Crystal	Symmetry	Case	Functional	r2SCAN+rVV10 Schottky barrier (E_CBM − E_F) against Al(001) using HSE06 band edges [eV]	Φ_Bp at the interface with Al(001) (r2SCAN+rVV10 with HSE06 band edges) [eV]
orthorhombic CaHfO₃	-	-	r²SCAN+rVV10 with HSE06's edges	1.96	4.21
SrHfO₃	Pnma	partner: Al(001)	r²SCAN+rVV10 with HSE06's edges	1.78	4.09